Relaxed structures from a DFT study of interstitial O near the interface of orthorhombic Hf0.5Zr0.5O2(100) on amorphous SiO2

They can include metastable forms and reference structures, such as a clean host or a free molecule. Learned potentials proposed many of the starting structures, and made any amorphous part.

A periodic cell (Hf50O349Si74Zr50, charge -1, net moment 1 μB), relaxed in HSE06:
523
Lattice="11.3553 11.343 0 -11.2586 11.343 0 0 0 25.8547" pbc="T T T"
O -1.621 7.986 0.034
O -2.647 17.221 0.028
O -1.597 19.314 0.029
O -0.067 21.602 0.032
O -0.103 10.25 0.066
O 2.892 6.007 0.167
O 4.961 7.646 0.25
O -4.518 12.398 0.163
O 6.775 12.425 0.159
O 9.337 13.229 0.24
O 2.87 17.339 0.223
O 0.353 6.79 0.325
O -6.389 7.665 0.293
O -4.059 8.837 0.276
O 7.265 8.853 0.292
O -1.959 13.221 0.304
O 0.345 18.097 0.349
O -8.87 10.926 0.39
O 2.453 10.922 0.374
O -6.355 15.479 0.415
O 4.905 15.464 0.432
Zr 2.463 13.181 0.936
Zr -2.191 4.13 0.961
Hf 1.1 4.984 0.966
Zr -8.854 13.178 0.966
Zr -2.165 15.441 0.985
Hf 1.108 16.286 0.958
Hf -7.767 9.301 1.093
Hf 3.56 9.294 1.062
Zr -0.014 8.592 1.218
Zr 0.028 19.941 1.186
Zr 4.649 5.838 1.313
Zr -4.478 10.691 1.282
Zr 6.828 10.715 1.271
Zr 4.681 17.18 1.308
Hf -3.084 7.394 1.413
Hf -0.798 11.942 1.449
Hf 10.493 11.955 1.429
Hf -5.35 14.119 1.365
Hf 5.957 14.132 1.383
Hf -3.038 18.741 1.436
O 8.781 10.751 1.746
O -0.396 3.706 1.845
O -2.522 10.738 1.757
O 4.286 12.943 1.772
O -7.021 12.957 1.791
O -4.725 6.189 1.871
O 1.863 8.459 1.891
O -0.366 15.026 1.867
O -4.676 17.553 1.901
O 1.882 19.795 1.911
O -5.981 10.092 2.422
O 5.333 10.088 2.407
O -3.582 14.664 2.448
O 7.745 14.67 2.446
O 2.066 14.762 2.43
O 0.92 1.092 2.462
O 2.013 3.406 2.459
O 0.986 12.436 2.464
O -2.421 5.613 2.593
O -1.403 7.929 2.574
O -2.377 16.949 2.616
O -1.337 19.269 2.57
O 3.196 5.586 2.661
O -7.176 7.944 2.696
O 4.156 7.92 2.668
O -0.281 10.232 2.699
O -4.786 12.368 2.747
O 6.52 12.375 2.744
O 3.298 16.94 2.712
O -0.236 21.58 2.681
O 0.704 6.155 2.937
O -3.82 8.675 2.977
O 7.501 8.677 2.993
O -8.294 10.746 3.026
O 3.019 10.735 3.03
O -5.97 15.391 3.006
O 5.352 15.365 3.024
O 0.765 17.462 2.954
O -1.521 1.633 3.097
O -1.467 12.961 3.119
Zr 0.256 2.848 3.62
Zr 2.426 7.331 3.624
Zr 4.637 11.849 3.61
Zr -6.664 11.852 3.62
Zr 0.313 14.19 3.626
Zr 2.459 18.665 3.636
Zr -4.248 5.117 3.662
Zr -2.044 9.694 3.732
Zr 9.273 9.694 3.729
Zr -4.204 16.461 3.671
Hf 3.429 4.08 4.025
Hf -0.999 6.304 4.025
Hf -5.658 8.594 3.976
Hf 5.654 8.595 3.969
Hf -10.055 10.884 3.982
Hf 1.258 10.884 3.985
Hf -3.31 13.153 4.031
Hf 7.998 13.161 4.027
Hf 3.485 15.421 4.038
Hf -0.946 17.639 4.027
O -0.954 4.249 4.526
O -5.468 6.538 4.481
O 5.837 6.541 4.487
O 1.259 8.799 4.503
O -3.205 11.103 4.533
O 8.111 11.107 4.527
O -7.742 13.336 4.47
O 3.56 13.33 4.462
O -0.905 15.584 4.534
O 1.309 20.148 4.515
O 0.516 1.285 5.03
O -6.239 10.349 5.036
O 5.075 10.35 5.027
O 0.567 12.627 5.032
O 2.763 5.82 5.121
O -1.727 8.098 5.063
O -3.954 14.904 5.068
O 7.356 14.909 5.069
O 2.807 17.162 5.146
O -1.677 19.441 5.061
O 1.69 3.551 5.24
O -2.824 5.828 5.225
O 1.74 14.893 5.234
O -2.775 17.168 5.231
O -7.345 8.08 5.286
O 3.957 8.084 5.263
O -0.584 10.381 5.271
O -5.057 12.639 5.345
O 6.258 12.642 5.343
O -0.534 21.726 5.272
O 0.198 6.538 5.715
O -4.332 8.829 5.674
O 6.973 8.83 5.673
O -8.823 11.097 5.711
O 2.486 11.095 5.708
O -6.562 15.612 5.713
O 4.745 15.611 5.718
O 0.248 17.884 5.719
O -2.08 13.373 5.756
O 9.235 13.377 5.75
Zr -2.189 4.089 6.304
Zr 4.583 6.35 6.286
Zr 0.084 8.636 6.273
Zr -4.447 10.892 6.295
Zr 6.866 10.893 6.287
Zr -8.941 13.143 6.288
Zr 2.367 13.143 6.287
Zr -2.143 15.427 6.305
Zr 4.632 17.693 6.296
Zr 0.134 19.98 6.276
Hf -3.177 7.433 6.596
Hf -7.651 9.687 6.62
Hf 3.66 9.686 6.61
Hf -0.888 11.98 6.612
Hf 10.423 11.984 6.614
Hf -3.128 18.776 6.593
Hf 1.372 5.14 6.66
Hf -5.395 14.228 6.669
Hf 5.92 14.228 6.669
Hf 1.424 16.485 6.666
O -4.87 6.249 7.115
O 1.934 8.575 7.124
O -4.823 17.591 7.111
O 1.979 19.919 7.139
O -0.355 3.996 7.175
O -2.624 10.851 7.177
O 8.687 10.853 7.175
O -7.121 13.103 7.194
O 4.192 13.101 7.185
O -0.305 15.341 7.172
O 0.835 1.145 7.599
O -1.403 7.966 7.641
O 0.883 12.487 7.591
O -1.355 19.31 7.641
O 3.153 5.671 7.688
O -5.895 10.248 7.657
O 5.416 10.248 7.651
O -3.626 14.789 7.72
O 7.688 14.789 7.722
O 3.208 17.014 7.705
O -2.522 5.702 7.845
O -0.266 10.228 7.817
O -2.475 17.044 7.841
O -0.216 21.574 7.827
O 1.992 3.409 7.946
O -7.027 7.996 7.876
O 4.283 7.992 7.856
O 2.047 14.75 7.933
O -4.733 12.518 7.984
O 6.577 12.519 7.982
O 0.769 6.285 8.334
O -3.774 8.585 8.318
O 7.535 8.587 8.314
O 0.821 17.629 8.341
O -1.522 1.775 8.416
O -8.23 10.84 8.372
O 3.08 10.842 8.355
O -1.476 13.12 8.412
O -6.006 15.318 8.418
O 5.308 15.32 8.417
Zr -4.352 5.235 8.919
Zr 2.513 7.442 8.873
Zr -2.074 9.749 8.885
Zr 9.233 9.751 8.883
Zr 0.235 14.243 8.946
Zr -4.305 16.573 8.912
Zr 2.564 18.791 8.889
Zr 0.187 2.897 8.956
Zr -6.504 11.994 8.969
Zr 4.8 11.995 8.958
Hf 1.23 10.842 9.135
Hf -1.082 6.434 9.185
Hf -10.077 10.84 9.152
Hf -1.035 17.776 9.178
Hf -5.586 8.72 9.294
Hf 5.717 8.72 9.278
Hf 3.487 15.403 9.348
Hf 3.434 4.046 9.355
Hf -3.315 13.282 9.354
Hf 7.994 13.288 9.351
O 1.231 8.788 9.632
O -5.587 6.627 9.683
O 5.724 6.628 9.673
O 1.276 20.132 9.652
O -0.973 4.371 9.831
O -0.93 15.715 9.82
O -2.991 11.296 9.961
O 8.311 11.296 9.958
O -7.712 13.324 9.997
O 3.598 13.332 9.979
O 0.641 1.233 10.114
O 0.692 12.579 10.097
O -1.678 8.174 10.229
O -6.12 10.485 10.244
O 5.17 10.481 10.243
O -1.637 19.516 10.224
O 2.749 5.841 10.25
O -0.575 10.397 10.344
O 2.797 17.191 10.26
O -2.871 5.993 10.403
O -3.939 15.066 10.408
O 7.373 15.068 10.409
O -2.826 17.333 10.393
O -0.532 21.738 10.361
O -7.394 8.219 10.547
O 3.916 8.211 10.513
O 1.625 3.557 10.642
O -5.048 12.814 10.632
O 6.259 12.815 10.625
O 1.669 14.908 10.612
O -4.252 8.983 10.929
O 7.046 8.983 10.922
O 0.036 6.57 11.007
O -6.577 15.667 11.045
O 4.734 15.674 11.04
O 0.071 17.915 11.008
O -2.125 2.233 11.137
O -9.03 10.866 11.119
O 2.28 10.873 11.085
O -2.077 13.575 11.132
Zr 4.474 6.421 11.433
Zr 0.161 8.689 11.435
Zr 0.193 20.026 11.444
Zr -2.248 4.301 11.499
Zr -9.072 12.913 11.525
Zr 2.234 12.919 11.497
Zr -2.202 15.639 11.489
Zr 4.529 17.771 11.452
Zr -4.547 10.981 11.686
Zr 6.77 10.988 11.667
Hf -1.247 11.772 11.657
Hf 10.065 11.781 11.666
Hf -3.035 7.591 11.847
Hf -3.006 18.924 11.822
Hf 1.251 5.287 11.868
Hf 1.299 16.63 11.85
O -4.901 6.433 12.147
O 6.406 6.407 12.134
Hf -5.344 14.407 12.118
Hf 5.968 14.408 12.109
O 1.865 8.266 12.245
Hf 3.392 9.534 12.25
Hf -7.943 9.523 12.32
O 1.882 19.598 12.275
O -0.429 4.016 12.54
O -0.382 15.355 12.509
O 0.284 1.512 12.617
O -2.826 11.148 12.577
O 8.48 11.152 12.581
O 0.334 12.851 12.597
O 3.037 5.834 12.826
O 3.073 17.183 12.832
O -1.359 8.204 12.882
O -0.294 10.348 12.903
O 3.545 12.349 12.915
O -1.356 19.558 12.874
O -0.273 21.696 12.938
O -2.512 5.835 12.983
O 5.205 10.409 13.041
O -7.78 12.353 12.961
O -2.466 17.175 12.977
O 4.642 7.773 13.14
O -6.131 10.42 13.07
O -5.163 12.63 13.133
O 6.146 12.631 13.134
O -6.67 7.781 13.172
O 1.954 14.647 13.24
O -3.795 15.185 13.22
O 7.511 15.192 13.214
O 1.9 3.298 13.301
Si 0.289 2.891 13.44
Si 0.343 14.236 13.408
Si 6.125 7.273 13.545
O -3.988 8.337 13.514
O 7.309 8.317 13.51
Si -5.175 7.294 13.567
O -6.723 14.773 13.574
O 4.586 14.782 13.551
O 0.843 5.893 13.78
Si 4.849 11.85 13.751
Si -6.457 11.871 13.783
O 0.866 17.208 13.766
Si -0.886 9.302 14.015
Si -0.908 20.649 14.016
Si -3.481 5.192 14.142
O 2.796 9.895 14.118
Si -3.437 16.533 14.132
O -8.599 9.874 14.172
Si 2.323 6.16 14.322
Si 2.339 17.48 14.322
Si 3.179 3.526 14.409
Si 3.22 14.865 14.363
O -4.802 6.067 14.597
O -4.764 17.401 14.591
O 0.427 8.771 14.771
O 0.366 20.08 14.808
O -0.271 2.676 14.89
O -0.189 14.046 14.867
O -1.981 9.645 15.128
O 9.223 9.636 15.125
O 2.925 4.92 15.175
O 2.618 7.484 15.174
Si 1.982 8.984 15.155
O 2.947 16.234 15.165
O 2.588 18.797 15.192
Si 1.934 20.285 15.185
O -6.503 12.038 15.394
O 4.778 11.972 15.374
O 2.891 13.678 15.415
O -2.608 4.998 15.473
O -8.385 13.722 15.51
O -2.563 16.367 15.472
O -10.902 11.656 16.028
O 0.503 11.697 16.004
Si -0.27 1.779 16.235
Si -0.151 13.146 16.213
O -1.667 7.356 16.337
Si 4.115 13.137 16.317
Si -7.141 13.167 16.387
O 5.09 14.433 16.449
O -1.746 18.729 16.431
O -6.184 14.486 16.542
Si -1.95 8.949 16.628
O 1.953 9.652 16.649
O -1.7 12.944 16.612
O 9.533 12.92 16.63
Si -2.038 20.316 16.62
Si -1.929 5.823 16.718
Si -1.854 17.146 16.713
O 1.834 20.898 16.695
O -0.453 16.403 17.029
O -0.574 5.023 17.119
Si 0.677 10.529 17.143
Si 0.611 21.838 17.172
O -0.625 9.605 17.322
O -5.43 9.769 17.268
O 0.623 14.044 17.312
O -3.736 14.449 17.295
O 7.506 14.419 17.285
O 0.488 2.649 17.361
O 7.793 9.17 17.411
O -0.801 21.038 17.398
O -3.222 9.189 17.511
Si -5.201 14.914 17.75
Si 6.031 14.914 17.672
O 3.662 12.732 17.821
O -7.555 12.73 17.894
Si -2.538 13.543 17.854
Si 8.691 13.526 17.867
O -2.809 5.719 18.047
O 6.021 16.488 17.984
Si -0.171 15.211 18.105
O -5.166 16.494 18.144
O -2.632 16.947 18.096
Si -0.291 3.823 18.167
O -10.409 11.285 18.544
O 0.861 11.342 18.542
Si -4.641 9.129 18.58
O -1.652 3.118 18.728
O 8.044 12.312 18.702
O -3.174 12.366 18.706
O -1.511 14.492 18.684
Si -4.192 5.979 18.823
O -4.462 7.516 18.905
Si 7.111 8.934 18.893
O -5.668 14.081 19.049
O 5.532 14.106 18.979
Si -3.932 17.16 18.992
O 5.513 9.126 19.225
O 7.293 7.389 19.271
Si 4.227 13.211 19.283
O 0.687 15.753 19.328
O 0.607 4.32 19.386
O -6.192 9.119 19.372
Si -6.969 13.172 19.36
O 1.315 6.877 19.706
O -3.897 10.066 19.76
O 1.213 18.318 19.795
O 7.904 9.936 19.883
Si -2.943 11.324 19.914
Si 0.204 10.881 19.956
O -1.38 10.964 19.969
Si 8.478 11.438 19.985
Si 0.326 22.342 20.008
O 0.617 9.345 20.056
O 10.064 11.458 20.072
O 4.681 11.902 20.087
O -6.521 11.894 20.207
O 0.401 20.758 20.178
O -4.038 5.299 20.293
O 3.26 14.028 20.314
Si 1.157 5.421 20.395
O 3.132 8.698 20.425
O -7.945 14.012 20.366
O -3.799 16.423 20.414
Si 1.16 16.822 20.404
Si 1.593 8.215 20.577
Si 4.728 8.839 20.639
O -8.439 8.813 20.731
Si 1.405 19.64 20.717
Si -6.807 8.832 20.785
O 2.62 5.066 20.939
O 2.639 16.475 20.906
O 0.788 11.749 21.186
O -10.266 11.799 21.165
O -6.177 15.698 21.24
O 5.055 15.677 21.184
O 7.926 12.148 21.299
O -3.22 12.156 21.276
Si 3.571 3.883 21.434
O 5.261 7.506 21.389
Si 3.541 15.247 21.382
O -6.302 7.449 21.477
Si 6.564 16.029 21.57
O 0.189 5.536 21.692
O 5.042 10.017 21.715
Si 4.65 11.575 21.674
Si -4.661 15.94 21.689
O 0.206 16.821 21.717
Si -6.576 11.534 21.788
O -6.389 9.955 21.901
O 7.286 14.652 22.019
O 1.104 7.943 22.104
O -4.002 14.572 22.211
O 0.845 19.315 22.201
O 3.182 11.783 22.259
O -7.992 11.94 22.404
Si -3.97 12.972 22.408
Si 7.196 13.085 22.355
Si 1.614 11.975 22.538
O 5.671 12.545 22.478
Si -9.571 12.04 22.584
O -5.463 12.391 22.589
O -4.867 5.74 22.804
Si 0.476 6.638 22.846
O -4.735 17.095 22.832
Si 5.509 7.016 22.911
Si 0.402 17.926 22.889
O 3.353 3.647 23.031
Si -5.906 6.977 22.956
O 3.308 14.977 22.971
O 1.334 2.155 23.201
O 1.335 13.444 23.163
O 4.126 6.68 23.665
O -0.878 6.792 23.709
O -10.048 10.935 23.684
O 1.209 10.895 23.69
O 8.017 12.881 23.742
O -0.961 18.01 23.731
O -5.158 8.153 23.81
O 6.218 8.198 23.787
O -3.132 12.762 23.788
O 4.128 17.937 23.795
O 1.641 6.223 23.869
O 1.615 17.579 23.887
Si 2.483 2.854 24.148
Si 2.474 14.168 24.101
Si 2.859 6.943 24.672
Si 2.828 18.269 24.722
O 3.297 13.067 24.934
O -7.98 13.083 24.99
O 2.698 8.47 25.171
O 2.68 19.801 25.209
Si -1.105 6.452 25.29
Si -5.448 8.665 25.289
Si 5.898 8.671 25.278
Si -10.166 11.1 25.269
Si 1.139 11.088 25.273
Si -3.326 13.241 25.288
Si 7.942 13.289 25.271
Si -1.114 17.753 25.325
O 1.867 3.588 25.516
O 1.879 14.913 25.474
O -0.618 4.81 25.551
O 5.222 10.098 25.641
O -0.612 16.11 25.569
O -6.108 10.096 25.663
O -3.821 14.736 25.666
O 7.467 14.778 25.69
O 0.581 1.218 25.799
O -2.655 5.9 25.835
O 0.63 12.55 25.801
